Computed values

With DFT (r2SCAN), we obtain for the (110) surface of cubic zinc peroxide (6.9 Å slab) an electron affinity χ of 3.98 eV.
Calculations on the (100) surface of FeCoSn4 (space group I422, no. 97) (9.5 Å slab) with hybrid DFT (HSE06) (remark: doubtful: the cells may be in different spin or electronic states, so their differences needn't come from the stated change) yield a DOS within ~0.2 eV of EF of 0.354 states/eV per atom, a spin polarization around the Fermi energy of -6.20 % and a maximum atom-resolved spin moment of 2.902 μB.
With r²SCAN+rVV10, we obtain for the (001) surface of BeTlBr3 (space group C2/m, no. 12) (16.3 Å slab) a computed lowest direct band-gap energy E_dir of 4.020 eV.
Calculations on Cd incorporated on the Ga sublattice (Cd_Ga) (5-fold site) in BaPtGa3 (space group C2/c, no. 15) (1/18 substitution) with hybrid DFT (HSE06) yield a DOS within ~0.4 eV of EF of 0.368 states/eV per atom.
With r²SCAN+rVV10, we obtain for a freestanding sheet of MgSnGe2O6 (space group R3, no. 146) (2-layer-thick film) a cleavage energy of 0.16 J/m².
Calculations on Mn incorporated on the Sc sublattice (Mn_Sc) in Sc2V2O7 (space group C2/m, no. 12) (1/6 substitution) with DFT (LDA) yield a net μ_spin per cell of 10 μB and a maximum atom-resolved spin moment of 4.504 μB.
Calculations on a sheet of Sn2PtS5Se (space group Cm) (1 layer) with vdW-DF-C09 (remark: doubtful) yield an electron affinity χ of 4.87 eV.
Calculations on the (111) surface of α′-Ag3In (4.8 Å slab) with sX-LDA (remark: doubtful: it includes the strain energy of another functional's geometry) yield a specific surface energy of 0.64 J/m².
With DFT (r2SCAN), we obtain for the (010) surface of AgAlTe2 (silver aluminium telluride) (space group Pmn2_1, no. 31) (8.8 Å slab) a specific surface energy of 0.19 J/m².
With BLYP, we obtain for Cd incorporated on the Nb sublattice (Cd_Nb) in hexagonal niobium diboride (1/8 substitution) a DOS within ~0.4 eV of EF of 0.349 states/eV per atom.
Calculations on a neutral vacancy on the Pd sublattice (V_Pd) (site 3 of 5) in HfPd14Al (space group P4/mmm, no. 123) (periodic cell with 32 atoms) with DFT (r2SCAN) yield a DOS within ~0.4 eV of EF of 0.911 states/eV per atom.
With r²SCAN+D3(BJ), we obtain for a neutral Au antisite on the Se site (Au_Se) in AuGaSe2 (space group P4_2/m, no. 84) (32-atom supercell, referenced to the pure elements) a defect formation enthalpy ΔHf of 2.48 eV.